Computed values

compound	space group	method	result
monoclinic La2RhPt	P21/m	r²SCAN	nearest neighbours (La–Rh) 2.95 Å; nearest neighbours (Rh–Pt) 2.98 Å
Cs2KAcBr6	P21/c	r²SCAN+rVV10	energy above hull 45 meV/atom; cohesive energy 3.68 eV/atom; density 4.00 g/cm³; formation energy with spin-orbit coupling -2.151 eV/atom